First-principles data

1. N_O in a-Ga₂O₃, O site, originally CN = 3 with r(O–Ga) = 1.82, 1.84, 1.89 Å, EC − EF = 0, w.r.t. ½N₂ and ½O₂: DD-PBE0 (remark: a learned potential made the glass; not checked against measurements, and a related check on crystals missed; one site in one model) formation energy in charge state +1 6.28 eV, formation energy in charge state -1 2.78 eV
2. 6-cation-layer rutile (P42/mnm) TiO₂(100) slab in vacuum, 2×2 slab, coverage of 8 H₂O per 54 Å² on each face: PBEsol on r2SCAN+rVV10 geometries (remark: not checked against measurements; these methods wrongly put other TiO2 phases below rutile) formation energy from bulk rutile (P42/mnm) and free H₂O molecules at 0 K -323.9 meV per cation
3. reaction Rh(C2H4)(acac)* → Rh(acac)* + C2H4* on Rh(211), acac: acetylacetonate: harmonic transition-state theory on RPBE//rev-vdW-DF2 200 °C forward rate constant, log10(k/s⁻¹) 6.8, 300 °C forward rate constant, log10(k/s⁻¹) 7.8, 400 °C forward rate constant, log10(k/s⁻¹) 8.4, log10 of the reverse rate constant in s⁻¹ at 300 °C, per site at unit coverages 2.3
4. amorphous InGaZnO₄ quenched at 3 K/ps, O atom (bonded to 3 Ga and 1 Zn; 3.09 Å from the defect) at interstitial H (charge +1; as a hydroxyl; nearest metals Ga at 2.3 Å, Zn at 2.4 Å, Zn at 2.5 Å, Ga at 2.6 Å and Zn at 3.2 Å): r²SCAN (remark: not checked against measurements; a learned potential made the glass; without the cell's charged background, about 0.2 eV higher per unit of positive charge; with the core hole its sign may differ) O 1s binding energy shift in the initial-state approximation, relative to the O mean in the pristine film 0.52 eV, defect-induced initial-state shift in the O 1s binding energy of the same atom -0.04 eV
5. SiH₃Cl* → SiH₃* + Cl* on Mo(111): harmonic transition-state theory on rev-vdW-DF2 (remark: this method missed its lab check on barriers; it probably has a faster way to split) 200 °C forward rate constant, log10(k/s⁻¹) 12.2, 300 °C forward rate constant, log10(k/s⁻¹) 12.2, 400 °C forward rate constant, log10(k/s⁻¹) 12.3, log10 of the reverse rate constant in s⁻¹ at 300 °C, per site at unit coverages -5.2, log10 of the reaction probability per gas-surface collision at 300 °C 0.0
6. TlCu₂Te₂ (space group No. 139), cell and coordinates from the r²SCAN meta-GGA: LAK areal ballistic conductance for transport normal to the (001) plane 0.113 ×10¹⁵ S/m², areal ballistic conductance for transport normal to the (100) plane 0.345 ×10¹⁵ S/m², areal ballistic conductance for transport normal to the (110) plane 0.359 ×10¹⁵ S/m², areal ballistic conductance for transport normal to the (101) plane 0.335 ×10¹⁵ S/m², areal ballistic conductance for transport normal to the (111) plane 0.355 ×10¹⁵ S/m²
7. amorphous In-Ga-Zn-O (In:Ga:Zn = 2:1:1), In atom (bonded to 6 O; 3.78 Å from the defect) at an O vacancy holding two H (charge 0; as two H on metals; the missing O was bonded to 1 In, 1 Ga and 1 Zn; nearest metals Zn at 1.5 Å, Ga at 2.0 Å, In at 2.2 Å, Ga at 2.8 Å and Zn at 3.7 Å): HSE06 on r2SCAN geometries (remark: such values missed their lab check, which had only other elements; a learned potential made the glass) C_Q (e²qQ/h) of ¹¹⁵In 158 MHz
8. gas-phase reaction TeMe2 + NH3 → TeMe(NH2) + CH4: transition-state theory on CCSD(T)//PBE0-D3(BJ) (remark: not checked against measurements; the barrier from the reactants' complex may be much higher) log10 of the pseudo-first-order rate constant in s⁻¹ at 100 Pa of co-reactant and 200 °C -28.8, log10 of the pseudo-first-order rate constant in s⁻¹ at 100 Pa of co-reactant and 300 °C -23.3, log10 of the pseudo-first-order rate constant in s⁻¹ at 100 Pa of co-reactant and 400 °C -19.4